Computed values

B3LYP-D4/C-PCM gives the intermediate in the aqueous cleavage of the Si-H bond of Si(OH)3-H by HF2⁻ with NH4⁺ (3 further explicit waters, etchant at 1 mol/L, its parts already together, associative path; at this point: adduct) a Si(central)–H(leaving) bond length of 1.478 Å, a new Si–F bond length of 1.781 Å and an angle between the newly formed bond and the leaving-group bond of 89 deg.
B3LYP-D4/C-PCM gives the first transition state in the aqueous cleavage of the Si-H bond of SiH2(NH2)-H (a cluster model of hydrogen-rich nitride or polysilazane) by F⁻ (3 further explicit waters, etchant at 1 mol/L, associative path; at this point: Si-F forms) a Si(central)–H(leaving) bond length of 1.481 Å, an absolute value of the imaginary frequency of 85 cm^-1, an interatomic distance r(Si-F) for the developing bond of 2.320 Å and an entering group–reaction centre–leaving group angle of 78 deg.